Computed values

With r2SCAN+D3(BJ), we obtain for a nanosheet of 2H-stannic sulfide [P-3m1, #164] (N = 2 layers) a cleavage energy of 0.3 J/m2.

With r2SCAN+D3(BJ)-ATM, we obtain for a (100)-oriented BaGeLi₂O₄ surface [I-42m, #121] (d_slab = 8.1 Å) an electron affinity of 2.7 eV.

Calculations on an antimony dopant on a phosphorus site (Sb_P) in GdNiP [P6₃/mmc, #194] (on 1 of 12 sublattice sites) with HSE06 yield a net spin moment of the cell of 86.83 μB and a largest spin moment on one atom of 7.159 μB.

With GGA-PBEsol, we obtain for a neutral vacant arsenic site (Va_As) in a sheet of AsP (32-atom simulation cell) (remark: doubtful: a missing or small moment may come from starting with too little spin, or none) a work function of 5.4 eV.

Calculations on a calcium dopant on a potassium site (Ca_K) (12-fold site) in tetrapotassium decachloro-μ-oxodiruthenate (K₄Ru₂OCl₁₀) [I4/mmm, #139] (with 12.5% calcium) with r²SCAN (remark: doubtful: the cells may be in different spin or electronic states, so their differences needn't come from the stated change) yield a computed widest gap near the Fermi level of 0.504 eV and a computed gap between filled and empty levels of 0.097 eV.

With r²SCAN, we obtain for a (11-20)-oriented Al₂Ga₂NP₃ surface [P3m1, #156] (d_slab = 9.2 Å) an ionization energy of 5.6 eV.

Calculations on a (101)-oriented In₅ScZr₄ surface [P4/mmm, #123] (d_slab = 9.3 Å) with PET-OMat-S (machine-learned potential) yield a surface energy of 1.3 J/m2.

With r2SCAN+SOC, we obtain for a neutral vacant germanium site (Va_Ge) in Cu₇Ge [Fm-3m, #225] (32-atom simulation cell) a density of states within about 0.4 eV of the Fermi level of 0.307 states/eV per atom.

Calculations on CaLaN4 [C2] with r2SCAN-L yield a density of states within about 0.4 eV of the Fermi level of 0.483 states/eV per atom.

Calculations on Si substituting for N (next to 3 In and 3 Sc) in ScInN2 [C2/c] (1 in 16) with HSE06 (remark: doubtful) yield a net spin moment of the cell of 0.500 μB and a largest spin moment on one atom of 0.136 μB.

Calculations on ScFe12 [Immm] with GGA-PBEsol (remark: doubtful: it relaxed to a cell whose proportions differ from the given one's by over 8%) yield a density of states within about 0.4 eV of the Fermi level of 1.310 states/eV per atom, a spin polarisation near the Fermi level of 13.62 % and a largest spin moment on one atom of 2.221 μB.

Calculations on RuCo2Cu2Al5 [Amm2] with r²SCAN yield a density of 6.412 g/cm³, a mean distance to the nearest neighbour of 2.509 Å, a lattice constant a of 2.988 Å, a lattice constant b of 4.077 Å, a lattice constant c of 20.44 Å and a mean distance from Co to its 8 nearest neighbours of 2.513 Å.

With HSEsol, we obtain for Ga substituting for Si in Co3Al3Si [R-3m] (1 in 4) a density of states within about 0.4 eV of the Fermi level of 0.260 states/eV per atom, a spin polarisation near the Fermi level of 23.17 % and a largest spin moment on one atom of 0.683 μB.

Calculations on C₃IrNP₂Sr₃ [Pm, #6] with CAM-B3LYP yield a computed band gap of 2.8 eV.

Calculations on a palladium dopant on a lithium site (Pd_Li) in dilithium oxide (Li₂O) [Fm-3m, #225] (on 1 of 32 sublattice sites) with WC (remark: doubtful: it includes the strain energy of another functional's geometry) yield a substitution energy of 5.1 eV.

Calculations on a (100)-oriented AuPt₄ surface [I4/m, #87] (d_slab = 9.4 Å) with r2SCAN+SOC yield a computed band gap of 0.0 eV.